Simulation summary

the reaction 3 Rh(acac)3(g) + 4/3 Si3H8(g) → Rh3Si4(s) + 9 CH3CCH(g) + 63/8 CH2CO(g) + 9/4 CO2(g) + 16/3 H2(g) + 45/8 H2O(g) (acac: acetylacetonate) was studied in RPBE//rev-vdW-DF2 (remark: this method missed its lab check, putting depositions too far uphill), where its electronic energy of reaction equals 16.31 eV, its Gibbs reaction energy at 200 °C, all gases at 1 bar each equals -5.48 eV, its Gibbs reaction energy at 300 °C, all gases at 1 bar each equals -9.53 eV and its Gibbs reaction energy at 400 °C, all gases at 1 bar each equals -13.55 eV.

a single interstitial Na atom in a-TiSi2O6 (defect charge +1, ensemble average over cells) was studied in HSE06 on r2SCAN geometries (remark: not checked against measurements; a learned potential made the glass), where its migration energy barrier to a distance of 10 Å, referenced to the lowest site equals 0.66 eV.

A germanium-for-silicon substitution in α-MoSi2 (I4/mmm, tetragonal) was studied in RPBE (remark: not checked against measurements), where its V_rel equals 2.7 Å³, its strain derivative of the formation energy under tensile biaxial strain in the (001) plane equals -49 meV/% and its strain coefficient of the formation energy for uniaxial stress along [100], tension positive equals -18 meV/%.

Within hybrid DFT (HSE06), an O vacancy with added H near the interface of amorphous SiO2 on amorphous InGaZnO4 (model 2) (0.4 Å into the amorphous SiO2 from interface 1) (remark: one site in one model; includes a wider rearrangement of the stack; the passivant doesn't stay bonded at the defect; an unsure charge correction; its depth differs with its charge; not checked against measurements) is found to have a H binding energy relative to interstitial H 5.0 Å into a-SiO2, positive if bound, E_F at the VBM of a-InGaZnO4 of 1.69 eV.

Ge-substituted Pca2₁ ZrO2, 6.25% of cation sites ((001) film, -1% biaxial strain, one Zr30Ge2O64 SQS) was studied in DFT (r2SCAN) (remark: not checked against measurements), where its a-axis lattice parameter equals 5.265 angstrom, its unit-cell edge b equals 5.003 angstrom and its c lattice parameter equals 5.112 angstrom.

the gas-phase dissociative electron attachment e⁻ + MoCl2(OMe) → MoCl(OMe) + Cl⁻ was studied in r2SCAN-D4//ωB97X-D3(BJ) (remark: not checked against measurements), where its thermochemical threshold at 0 K equals 0.71 eV.

L12-ordered Au3Cu was studied in RPBE + Boltzmann transport (remark: the same calculation in r2SCAN missed its lab check), where its phonon-limited electron mean free path at 295 K, calculated as ρλ divided by the phonon-limited resistivity equals 19.7 nm and its electronic mean free path at 295 K, weighted by contribution to the current equals 21.4 nm.

Within ωB97M-V//r2SCAN+rVV10, the reaction Be (adatom) + Ga (top layer) → Be (top layer) + Ga (adatom) (an adatom's exchange into the top layer) on clean GaAs (110) (slab model with a 1.35 nm² lateral cell) (remark: not checked against measurements) is found to have a reaction energy ΔE of -0.88 eV.

Within HSE06 at r2SCAN's lattice, a pair made of selenium on a lattice site and a hydrogen interstitial defect in diamond cubic Si (Fd-3m, cubic) (charge 0, C3v symmetry, local vibrational mode: the 2nd highest of 2, a bend or wag of H across its bond to Si, 2-fold degenerate) is found to have a harmonic mode frequency ω (64-site supercell, Brillouin zone sampled at one point) of 834 cm⁻¹.

Within DFT (r2SCAN), oxygen vacancy near the a-Al2O3/a-In3GaZn2O8 interface (a-In3GaZn2O8 side, 1.4 Å from interface 2, local coordination 1 Ga + 2 In + 1 Zn) (remark: one site in one model; a metastable level in HSE06; the glass itself may hold the carrier; not converged with the cell's size; the same calculation in HSE06 missed its lab check) is found to have an ε(+1/0) − E_VBM, a-In3GaZn2O8 of 1.06 eV.

Within DFT (r2SCAN), H_i defect in amorphous In-Ga oxide, cation ratio In:Ga = 1:1 (q = -1, d(H–Ga) = 1.55 Å, d(H–In) = 2.29 Å, d_min(H···O) = 2.60 Å) (remark: a learned potential made the glass; this method's wavenumbers just missed their lab check) is found to have a harmonic ν_max of H of 1910 cm⁻¹ and a Q_B(H) of -0.40 e.

SrZrO3 in its perovskite form (Pnma phase, (110) film biaxially strained by -2%) was studied in r2SCAN+rVV10 (remark: not checked against measurements), where its O-projected weight of the valence band edge equals 0.94, its Zr contribution to the conduction band minimum equals 0.86, its Sr contribution to the conduction band minimum equals 0.09 and its O contribution to the conduction band minimum equals 0.05.

Within r2SCAN on HSE06 geometries, a pair made of a carbon-for-silicon substitution and a carbon-for-silicon substitution in alpha-quartz O2Si (P3_221, trigonal) (charge +1, spin 1/2, about C1 symmetry, nucleus: C with 3 O at 1.27 to 1.28 Å, part of the defect, 3.99 Å from the atom with the most spin) is found to have a Voronoi spin population of the atom of 0.000 electrons.

wurtzite GaN with Sc on 16.7% of the cation sites ((0001) film at 0% biaxial strain, one quasi-random Ga40Sc8N48 cell, single domain) was studied in DFT (r2SCAN) (remark: the same calculation in r2SCAN+rVV10 missed its lab check), where its d33,f (clamped film, out-of-plane) equals 3.67 pm/V.

wurtzite AlN with Ca on 8.33% of the cation sites and Ge on 8.33% of the cation sites (stress-free, one quasi-random Al40Ca4Ge4N48 cell, single domain) was studied in DFT (r2SCAN) (remark: not checked against measurements), where its e33 equals 1.38 C/m2, its e31 equals -0.52 C/m2, its e15 equals -0.35 C/m2 and its piezoelectric stress constant e31,f of a clamped thin film equals -0.96 C/m2.

Within r2SCAN + Boltzmann transport with a constant relaxation time, orthorhombic HfP2 (Pnma, orthorhombic) (geometry optimized at the r²SCAN level, axis convention b < a < c) (remark: this method missed its lab check on Hall coefficients for a constant mean free path; the mean Hall coefficient's sign depends on the scattering that is assumed; so anisotropic that a polycrystal's value can lie far from the mean) is found to have an ordinary R_H at 295 K (H ∥ a, low-field limit, negative if electron-like) of 36.3 ×10⁻¹⁰ m³/C, a low-field ordinary Hall constant at 295 K for a field applied along the b direction (positive if hole-like) of -27.0 ×10⁻¹⁰ m³/C, a normal Hall coefficient at 295 K in a weak magnetic field parallel to c (negative for n-type conduction) of 8.65 ×10⁻¹⁰ m³/C and a direction-averaged ordinary low-field Hall coefficient R_H at 295 K (negative for electrons) of 5.97 ×10⁻¹⁰ m³/C.